First-principles data

We ran r2SCAN+rVV10 on the reaction Si-Si + HF → Si-F + H-Si of one molecule with one Si-Si bond in amorphous SiOₓ with x = 1.75 (modelled as Si40O70) (at one 2.38 Å bond picked as typical, with the attacked Si bonded to 3 O and 1 Si, and the leaving Si to 3 O and 1 Si at angles of 109°, 110° and 117° to the bond) (remark: the glass is a bond-switching model; other bonds change too) and found that its ZPE correction to the TS energy (relative to the gas-phase molecule and the empty glass) is -0.04 eV.
We ran rev-vdW-DF2 on the elementary step SiFI3* → SiFI2* + I* on the Si-terminated (011) surface of MnP-type RhSi (axes b < a < c) (remark: not checked against measurements) and found that its reaction energy at infinite separation of the adsorbed species is -1.62 eV.
When the TS of the ligand exchange TiBr4(g) + SiH(CH3)3(g) → TiHBr3(g) + SiBr(CH3)3(g) (singlet reaction channel) is calculated with ωB97X-D3(BJ), the breaking Ti–Br bond length is 2.50 Å, the Ti-Br Mayer bond order (breaking bond) is 0.77, the breaking Si–H bond length is 1.73 Å, the Si-H Mayer bond order (breaking bond) is 0.32, the forming Ti–H bond length is 1.69 Å and the Mayer bond index for the forming Ti-H bond is 0.59.
We ran B2GP-PLYP-D3(BJ)//ωB97X-D3(BJ) on the gas-phase ion-pair formation e⁻ + AlCl(OEt) → Al(OEt)⁺ + Cl⁻ + e⁻ (remark: not checked against measurements) and found that its reaction threshold energy from thermochemistry at 0 K is 8.00 eV.
We ran ωB97M-V//ωB97X-D3(BJ) on the gas-phase dissociation CoCp(CO)(N2)⁺ → Co(CO)(N2) + Cp⁺ (remark: not checked against measurements; the double hybrid and the other functionals disagree) and found that its E_diss at 0 K is 4.76 eV.
We ran DD-PBE0 on r2SCAN geometries on an La atom inserted into amorphous Si2N2O (Fermi level at the middle of the band gap) (remark: not checked against measurements; a learned potential made the glass; the guest binds to a flaw of the glass in some cells) and found that its q of the most stable charge state is 1 e.
We ran LAK on r2SCAN geometries on an O atom (bonded to 4 Zn; 2.81 Å from the defect) at interstitial H (charge -1; as H on metal; nearest metals Zn at 1.6 Å, Zn at 1.8 Å, Zn at 2.3 Å, Zn at 3.1 Å and In at 3.3 Å) in amorphous InZnO_x (In/Zn = 1/2) (remark: such values missed their lab check; a learned potential made the glass; usually not the lowest form at this charge; includes a lasting rearrangement of the glass) and found that its ¹⁷O quadrupolar coupling constant C_Q is 1.85 MHz.
We ran DFT (r2SCAN) on the (P_N + H_i) complex in GaN (charge +1, Cs symmetry, local vibrational mode: the 3rd highest of 6 found about its light atoms) (remark: the structure may be metastable in r2SCAN; may lie within the host's longitudinal optical band) and found that its ω_harm is 752 1/cm.
We ran r2SCAN+rVV10 on the reaction HfCpCl3 → Hf(C5H5)Cl2* + Cl* (HfCpCl3 = trichloro(cyclopentadienyl)hafnium) at a full inhibitor layer of butanethiol (bound by BuSH → C4H9S* + ½ H2; 5.7 per nm²), less one molecule per cell, on clean ruthenium (0001) surface (1.57 nm² surface unit cell) (remark: the inhibitors move aside, over an unknown barrier) and found that its Bader charge of the reacting Hf atom at the transition state is 2.06 e and its Bader charge of the reacting Cl atom at the transition state is -0.55 e.
We ran hybrid DFT (HSE06) on the point defect Mg_i in alpha-quartz GeO2 and found that its nearest-neighbour Mg–O distance, charge state +2 is 2.04 Å and its nearest-neighbour Mg–O distance, charge state 0 is 1.84 Å.
We ran scalar-relativistic MP2 on the Mn + Nb system (two neutral atoms in free space) (lowest electronic state found, unrestricted calculation) (remark: unlike r2SCAN's) and found that its Nα − Nβ at R = 0.4 Å is 0.00.
We ran r2SCAN with HSE06 band edges + a hydrogenic model with r2SCAN's band mass on the point defect Si_In in ordered In0.125Al0.875N (Cm) (ordered alloy, Δμ_Si = -2.71 eV and Δμ_In = 0 eV relative to the elemental phases) (remark: not checked against measurements) and found that its E_form at the VBM (q = 0) is 1.29 eV.